compound & symmetry & system & theory & median ħω of optical transitions [eV] \\
\hline
Mg$_{2}$ZrTiO$_{6}$ & R3 & - & DFT (r2SCAN) & 7.727 \\
BeCu$_{2}$GeS$_{4}$ & C2 & - & B3PW91 & 7.224 \\
SrCu$_{2}$GeO$_{4}$ & P3$_{2}$21 & - & DFT (r2SCAN) & 6.663 \\
CsMg$_{3}$ZnPAs$_{2}$ & Pmm2 & (010) biaxial strain, ε = -1% & G0W0+BSE & 4.377 \\
LuBiC$_{3}$N$_{6}$ & R3 & - & LAK & 6.074 \\
AsF$_{3}$ & Ama2 & - & rev-vdW-DF2 & 8.713 \\
K$_{2}$SBr$_{3}$F$_{3}$ & Fmm2 & - & DFT (PBEsol) & 4.327 \\
ordered Ba$_{0.5}$Sr$_{0.5}$O$_{2}$ & C2/m & - & DFT (r2SCAN) & 10.35 \\